Calculated properties

Q: What does r²SCAN give for P substituting for Ru at the Σ3 (112)[1-10] symmetric tilt grain boundary in CsCl-type RuAl (substituting for Ru 1.3 Å from the boundary plane, one solute atom per 0.87 nm²) (remark: not checked against measurements; the host has moments that may be an artifact)?
A: The segregation energy relative to a substitutional site in bulk RuAl (negative = favorable segregation) is -1.03 eV.